First-principles data

When the recoil ejection of H3O from the surface of amorphous HfO2 with 6.7 OH per nm², then modified (added HCl: 6.7 per nm²) (kick along the outward normal to the group H3O as a whole, which has no covalent bonds to the surface and whose O lies 0.41 Å below the highest atom, 1.19 nm² cell at 0 K, one trajectory after a recoil of 3.361 eV, the departing fragment being the kicked atoms with any ligands that hung on them, less any that have broken away) is calculated with r2SCAN molecular dynamics (remark: may be off, as the trajectory didn't conserve energy well; a learned potential made the glass), the kinetic energy of the departing fragment along the normal (at 102.64 fs) is 0.58 eV and the kinetic energy of the departing fragment along the normal (at 126.38 fs) is 0.17 eV.